crystal	case	method	result
intermediate in the aqueous cleavage of the B-O bond of B(OH)2-OSi(OH)3 (a cluster model of borosilicate glass) by F⁻	3 further explicit waters, etchant at 1 mol/L, associative path; at this point: adduct	B3LYP-D4/C-PCM	boron–oxygen separation along the bond to the leaving group 1.452 Å; B–F bond distance (new bond) 1.446 Å; angle between the newly formed bond and the leaving-group bond 108 degrees
gaseous B(OMe)2	name: dimethoxoboron	ωB97X-D3(BJ)	B–O distance (center to ligand) 1.347 Å; O–B–O angle 121 degrees